When a Ge vacancy near the interface of pseudomorphic Si0.5Ge0.5 on Si(001) (7.7 Å deep in Si0.5Ge0.5 from interface 1, site coordinated by 3 Ge and 1 Si) is calculated with HSE (remark: one site in one model; shallow levels aren't counted; a nearby site is lower; a lower state of another sort isn't counted; the defect moves or rebonds away from this site), the q(EF = E_VBM), Si0.5Ge0.5 is 0.00 e and the lowest-energy charge state with the Fermi level at the Si0.5Ge0.5 CBM is -2 e.
We ran TASK on a Si-site vacancy close to the SiO2/Si0.5Ge0.5(001) interface with relaxed Si0.5Ge0.5 (3.3 Å deep in Si0.5Ge0.5 from interface 2, site coordinated by 2 Ge and 2 Si) (remark: one site in one model; shallow levels aren't counted; a nearby site is lower; a lower state of another sort isn't counted; includes a wider rearrangement of the stack) and found that its q(EF = E_VBM), Si0.5Ge0.5 is 0.00 e and its lowest-energy charge state with the Fermi level at the Si0.5Ge0.5 CBM is -2 e.